Computed values

HfZrNbN3 [I4mm]
functional: PET-MAD-S 1.6 (machine-learned potential)
lowest optical phonon at the zone centre (negative if imaginary): 94.86 cm⁻¹

Ti4GeC3 [P-43m]
functional: GFN1-xTB (tight binding)
lowest optical phonon at the zone centre (negative if imaginary): 84.97 cm⁻¹

BiTeCl [P63mc]
functional: rVV10
lowest optical phonon at the zone centre (negative if imaginary): 20.80 cm⁻¹

CsNa2CuTe2 [P4mm]
functional: PBEsol
lowest optical phonon at the zone centre (negative if imaginary): -59.49 cm⁻¹

Li2TaNbS6 [R3]
functional: PBE
lowest optical phonon at the zone centre (negative if imaginary): 63.77 cm⁻¹

Fe3Co2Ni [P-3m1]
functional: PET-OMat-S (machine-learned potential)
lowest optical phonon at the zone centre (negative if imaginary): 100.0 cm⁻¹

CdTe, (110) biaxial strain, ε = -1%
functional: PBEsol
lowest optical phonon at the zone centre (negative if imaginary): 144.6 cm⁻¹

ordered CsI0.5Br0.5 [P4/mmm]
functional: PBE
lowest optical phonon at the zone centre (negative if imaginary): 29.48 cm⁻¹
mean electronic relative permittivity: 3.086
long-wavelength refractive index (mean over directions): 1.757
birefringence (extraordinary less ordinary index): -0.006

ordered Cd0.5Zn0.5Te [P3m1], (0001) biaxial strain, ε = +1.5%
functional: bond-order (force field)
lowest optical phonon at the zone centre (negative if imaginary): 62.63 cm⁻¹

ZnSn5O6 [Cm]
functional: MACE-MPA-0+D3(BJ) (machine-learned potential)
lowest optical phonon at the zone centre (negative if imaginary): 43.21 cm⁻¹

ZrGeO4 [Pmn21]
functional: CHGNet 0.3.0 (machine-learned potential)
lowest optical phonon at the zone centre (negative if imaginary): 97.65 cm⁻¹

KNa2SbI6 [P4/m]
functional: PET-MAD-S 1.6 (machine-learned potential)
lowest optical phonon at the zone centre (negative if imaginary): -75.16 cm⁻¹

Mo2SSe2Te [P3m1]
functional: PBE+D3(BJ)
lowest optical phonon at the zone centre (negative if imaginary): 31.50 cm⁻¹

Si2CGe [P3m1]
functional: r2SCAN
lowest optical phonon at the zone centre (negative if imaginary): 117.1 cm⁻¹

ZrNi3GeSi3 [Pm]
functional: MACE-MPA-0 (machine-learned potential)
lowest optical phonon at the zone centre (negative if imaginary): 99.11 cm⁻¹

MoTaSi2 [R-3m]
functional: PET-MAD-S 1.6 (machine-learned potential)
lowest optical phonon at the zone centre (negative if imaginary): 70.83 cm⁻¹

L12 Ni3Si, (001) biaxial strain, ε = +1%
functional: GFN1-xTB (tight binding)
lowest optical phonon at the zone centre (negative if imaginary): -61.95 cm⁻¹

rutile SnO2 [P42/mnm], (110) biaxial strain, ε = -1.2%
functional: PBE
lowest optical phonon at the zone centre (negative if imaginary): 95.77 cm⁻¹

K2HgTiTe4 [I-42m], -4.5% (001) biaxial strain, out-of-plane dimension fixed
functional: PBE
lowest optical phonon at the zone centre (negative if imaginary): 31.68 cm⁻¹

Al3PAs2 [P3m1]
functional: LDA
lowest optical phonon at the zone centre (negative if imaginary): 68.21 cm⁻¹

CoFe [P-6m2], (0001) biaxial strain, ε = -1.5%
functional: MEAM (force field)
lowest optical phonon at the zone centre (negative if imaginary): 145.4 cm⁻¹

PtAg4 [Immm]
functional: EAM (force field)
lowest optical phonon at the zone centre (negative if imaginary): 60.51 cm⁻¹

InAl2BAs4 [R3m]
functional: PET-MAD-S 1.6 (machine-learned potential)
lowest optical phonon at the zone centre (negative if imaginary): 45.64 cm⁻¹

ZnSiAs2 [I-42d], lattice parameters set to CdSiAs2 values
functional: LDA
lowest optical phonon at the zone centre (negative if imaginary): 80.60 cm⁻¹